Calculated properties

W<sub>2</sub>Co<sub>3</sub>Al (P4/mmm) was studied in PET-OMat-S (machine-learned potential), where its bulk elastic modulus equals 235 GPa.
Ta<sub>3</sub>Fe (Pm-3n) was studied in GGA-PBEsol, where its bulk elastic modulus equals 233 GPa.
Within GGA-PBEsol, InGa<sub>5</sub>P<sub>6</sub> (Pmm2) is found to have a bulk elastic modulus of 82 GPa.
Within PET-OMat-S+D3(BJ) (machine-learned potential), ScBi<sub>3</sub>Se<sub>4</sub>Te<sub>2</sub> (Cm) is found to have a bulk elastic modulus of 36 GPa.